Sr3B6O11F2 in P21 was studied in r2SCAN, where its electrons per atom (filled shells, B 2p) equals 1.1, its band centre from the valence band top (filled shells, B 2p) equals -5.50 eV, its electrons per atom (filled shells, O 2p) equals 5.0, its band centre from the valence band top (filled shells, O 2p) equals -3.17 eV, its electrons per atom (filled shells, F 2p) equals 5.8 and its band centre from the valence band top (filled shells, F 2p) equals -2.34 eV. Within r2SCAN, Rb2CdPd3F12 in C2/m is found to have a nearest neighbours (Pd–F) of 1.93 Å, a nearest neighbours (Cd–F) of 2.21 Å and a nearest neighbours (Rb–F) of 3.04 Å.